First-principles data

rhombohedral Bi2Ba3 (space group R-3) (fixed Sr3Bi2 cell) was studied in HISS+SOC (remark: doubtful: the gap is so narrow that the bands may be crossed or inverted), where its calculated band gap Eg equals 0.10 eV.